RPBE run on lone F ad-atom on Ni(111) finished: nearest-neighbor Ni distance at the saddle point of the minimum-barrier hop = 2.02 Å, vertical distance above the clean surface's outermost atom at the saddle of the minimum-barrier hop = 1.60 Å, Bader charge at the saddle point of the lowest-barrier hop = -0.67 e, Hirshfeld spin moment (absolute value) of the diffusing adatom at the top of the lowest hopping barrier = 0.07 μ_B
r²SCAN+rVV10 run on isolated Cu adatom on Cu(100) with 0.25 ML of Ni substituted into the surface layer (remark: the added element's arrangement is assumed) finished: shortest interatomic distance to Ni at the equilibrium adsorption site (lowest in energy) = 2.34 Å, height above the topmost atom of the clean surface at the most stable adsorption site = 1.53 Å, Bader charge at the most stable site = -0.01 e, adatom spin moment magnitude (Hirshfeld) at the preferred adsorption site = 0.00 μ_B